Crystal, Space group, System, Theory, Result
Zr3Bi2Sb, Cmcm, -, r²SCAN, cell length a 3.849 Å; unit-cell parameter b 10.72 Å; lattice constant c 14.43 Å; density 9.077 g/cm³; mean nearest-neighbour (NN) spacing 2.930 Å; smallest first-neighbour distance of bismuth 2.899 Å
CuTaF₆, P4₂/mcm, -, r²SCAN, Hill-averaged shear modulus G_H 10.73 GPa; E_Hill 30.18 GPa; C11 85.53 GPa; C12 43.59 GPa; C13 39.60 GPa
LaRuSi₂, Cmcm, -, HSE12s, mean atomic volume 18.9 Å³/atom
C₂₀H₁₄F₄O₄, P-1, at 1 GPa, r2SCAN+rVV10, calculated VBM–CBM gap 2.58 eV